DFT results

formula & space group & system & method & remark & isotropic ⁶⁹Ga hyperfine coupling a [MHz] & axial ⁶⁹Ga hyperfine coupling b (A∥ = a + 2b) [MHz] \\
\hline
wurtzite GaN & P63mc & Ca on Ga's site next to Mg on Ga's site, charge 0, spin 1, about C1 symmetry, nucleus: Ga with 4 N at 1.93 to 1.95 Å, 5.38 Å from the atom with the most spin & DD-PBE0 on HSE06 geometries & the isotropic part lacks core polarization & -47.6 & 1.12 \\
monoclinic gallium(III) oxide & - & Tc incorporated on the Ga sublattice, charge +2, spin 1, on the Ga site with 6 O at a mean 2.00 Å, about C1 symmetry, nucleus: Ga with 6 O at 1.91 to 2.18 Å, 3.17 Å from the atom with the most spin & HSE & the isotropic part lacks core polarization & 29.7 & 1.50 \\